Calculated properties

When D03 Fe3Ga (Fm-3m) is calculated with r2SCAN, the second-largest principal plasma energy ħω_p as a fraction of the largest is 1, the integrated solar absorptance A_sol of an optically flat surface is 38 %, the daylight transmittance at a film thickness of 10 nm is 26 %, the localized surface plasmon resonance quality factor −ε_1/ε_2 at 250 nm is 0.129, the reflectance at 250 nm is 38 % and the polarised reflectance contrast ΔR at 250 nm is 0 points.
We ran r2SCAN on ZrMoN (P4/nmm) and found that its second-largest principal plasma energy ħω_p as a fraction of the largest is 1, its integrated solar absorptance A_sol of an optically flat surface is 48 %, its daylight transmittance at a film thickness of 10 nm is 32 %, its localized surface plasmon resonance quality factor −ε_1/ε_2 at 633 nm is 0.00, its reflectance at 633 nm is 43 % and its polarised reflectance contrast ΔR at 633 nm is 6 points.
When FeGe2 (I4/mcm) is calculated with r2SCAN, the second-largest principal plasma energy ħω_p as a fraction of the largest is 1, the integrated solar absorptance A_sol of an optically flat surface is 41 %, the daylight transmittance at a film thickness of 10 nm is 13 %, the localized surface plasmon resonance quality factor −ε_1/ε_2 at 633 nm is 0.00, the reflectance at 633 nm is 57 % and the polarised reflectance contrast ΔR at 633 nm is 4 points.
When Zr₃Te (I4̄) is calculated with r2SCAN, the second-largest principal plasma energy ħω_p as a fraction of the largest is 1, the integrated solar absorptance A_sol of an optically flat surface is 43 %, the daylight transmittance at a film thickness of 10 nm is 22 %, the localized surface plasmon resonance quality factor −ε_1/ε_2 at 633 nm is 0.00, the reflectance at 633 nm is 57 % and the polarised reflectance contrast ΔR at 633 nm is 0 points.